Calculations on the band of the Si-O stretch of OH bonded to Hf and Si (one mode per cell) at the reacting site before the step O-HfBr3* + H2O → O-HfBr2(OH)* + HBr (earlier: HfBr4 binds at O-H and loses Br as HBr) on SiO2(101) (α-cristobalite, 4.9 single silanols/nm²) (A_cell = 1.6 nm²) with PBEsol (remark: such values missed their lab check in r2SCAN+rVV10; less sure, as it couples to atoms that were held) yield an ω_harm of 802 cm⁻¹.
With DD-r2SCAN, we obtain for Ca on Al's site next to a vacancy of Al in alpha-Al2O3 (R-3c) (in its lowest form at each charge) (remark: not checked against measurements) a (-3/-2) level relative to the valence band maximum of 3.29 eV, a pressure coefficient of the energy separation from the VBM up to the (-2/-3) level of 14 meV/GPa and a linear pressure coefficient of E_CBM − ε(-2/-3) of 37 meV/GPa.
Calculations on the silicon vacancy on the silicon-terminated (112) face of WSi2 (C11b) (surface atoms repositioned to the most stable arrangement identified in the cell of the ideal termination) with PBEsol (remark: not checked against measurements; may depend on the cell's size; this form of the face wouldn't be stable in equilibrium; may not be converged with the cell's size) yield an effective formation energy (stoichiometric bulk reference, 300 °C) of 0.90 eV.
With r2SCAN ΔSCF on HSE06 geometries, we obtain for a Ga atom (bonded to 1 O at 1.84 Å and 2 N at 1.85 Å; 2.0 Å from the defect's centre; 1.1 Å into the GaN from the interface) at an N vacancy (charge +3; 0.6 Å into the GaN from the interface) in a stack of SiO2 on GaN(1-100) (remark: atoms' shifts narrowly missed their lab check; one small model of the interface; includes a wider rearrangement of the stack; atoms move off their sites; not converged with the cell's size) a ΔBE (Ga 2p, same atom, with defect minus without) of 1.88 eV.
With PBEsol, we obtain for cubic KTaO3 (Pm-3m) (cubic perovskite, [111] uniaxial-stress tensile loading, transverse and shear stresses relaxed) (remark: past the first instability in r2SCAN) a true stress at 60% elongation of 70.1 GPa.
Calculations on H-capped 4H-SiC(000-1) with 9.2 H per nm² swapped for Br (one H on every top C before exchange) (A = 0.98 nm² per surface cell) with r2SCAN+rVV10 (remark: a rebuilt layer, which a real surface needn't reach; on the hexagonally stacked one of this polytype's two terraces; this method missed its lab check on level shifts) yield a vacuum-level shift ΔE_vac from the unmodified surface, with the slab-interior potential as reference of 2.40 eV.
With r2SCAN+rVV10//rev-vdW-DF2, we obtain for the reaction CH3CH2OH* → CH3CHOH* + H* on Mo(110) precovered with 5.3 I per nm² (1.12 nm² cell) (remark: the same calculation in rev-vdW-DF2 missed its lab check on clean surfaces' barriers; the layer rearranges into a higher form than its reference, and a lower one may exist; the barrier may be too high, as the path starts above the reactants' lowest state) an ETS − EIS, with the adsorbed reactant as initial state of 1.15 eV and an activation barrier for the back reaction starting from separately adsorbed products of 0.77 eV.
Calculations on Na on W's site in amorphous Ru46W28N26 (mean over sites) with r2SCAN (remark: not checked against measurements; a learned potential made the glass; only 2 sites gave a value) yield a formation energy of the substitutional atom, bulk Na and W references of 1.51 eV.